When the reaction O-H* + MoO2Br2 → O-MoOBr2(OH)* on methylated amorphous SiO2 with 2.8 Si-CH3/nm² and 1.4 OH/nm² (model of SiOCH) (1.45 nm² cell, gas at 10 Pa) is calculated with transition-state theory on HSE06-D3(BJ)//r²SCAN+rVV10 (remark: r2SCAN+rVV10 missed its lab check on sticking probabilities; one patch of a glass that a learned potential made; the product can fall back, so it assumes a further step that takes 1 s; the slab may have a lower form; with estimated vibrations), the log10 of the net rate per site in s⁻¹, ignoring competing reactions (150 °C) is -6.8, the log10 of the net rate per site in s⁻¹, ignoring competing reactions (250 °C) is -8.2, the log10 of the net rate per site in s⁻¹, ignoring competing reactions (350 °C) is -9.2 and the log10 of the net rate per site in s⁻¹, ignoring competing reactions (450 °C) is -9.9.

When the reaction C2H5S* + H* → EtSH at a full inhibitor layer of ethanethiol (bound by EtSH + OH* → C2H5S* + H2O; 3.3 per nm²) on amorphous HfO2 with 6.7 OH per 100 Å² of surface (1.19 nm² cell) is calculated with transition-state theory on ωB97M-V//r²SCAN+rVV10 (remark: r2SCAN+rVV10 missed its lab check on layers' densities and losses; one patch of a glass that a learned potential made; the reference surface relaxed to a lower form), the log10 of the net rate per site in s⁻¹, ignoring competing reactions (150 °C) is -9.5, the log10 of the net rate per site in s⁻¹, ignoring competing reactions (250 °C) is -4.3, the log10 of the net rate per site in s⁻¹, ignoring competing reactions (350 °C) is -0.8 and the log10 of the net rate per site in s⁻¹, ignoring competing reactions (450 °C) is 1.7.

We ran transition-state theory on rev-vdW-DF2//r²SCAN+rVV10 on the reaction AlMe3 → C3H8Al* + H* (by C-H scission; AlMe3 = trimethylaluminium) on clean Ru(0001) surface (1.01 nm² cell, gas at 10 Pa) (remark: this method missed its lab check on sticking probabilities; a lower path may exist; other bonds change too; with estimated vibrations) and found that its log10 of the net rate per site in s⁻¹, ignoring competing reactions (150 °C) is 4.5, its log10 of the net rate per site in s⁻¹, ignoring competing reactions (250 °C) is 4.4, its log10 of the net rate per site in s⁻¹, ignoring competing reactions (350 °C) is 4.4 and its log10 of the net rate per site in s⁻¹, ignoring competing reactions (450 °C) is 4.4.

When the reaction O-H* + MoCl5 → O-MoCl4* + HCl at a full inhibitor layer of phenol (bound by phenol + OH* → C6H5O* + H2O; 3.6 per nm²), less one molecule per cell, on amorphous Al2O3 with 7.2 OH per nm² (1.11 nm² cell, gas at 10 Pa) is calculated with transition-state theory on HSE06-D3(BJ)//r²SCAN+rVV10 (remark: not checked against measurements; one patch of a glass that a learned potential made; the slab has a lower form; with estimated vibrations), the log10 of the net rate per site in s⁻¹, ignoring competing reactions (250 °C) is 2.2, the log10 of the net rate per site in s⁻¹, ignoring competing reactions (400 °C) is 2.4 and the log10 of the net rate per site in s⁻¹, ignoring competing reactions (550 °C) is 1.9.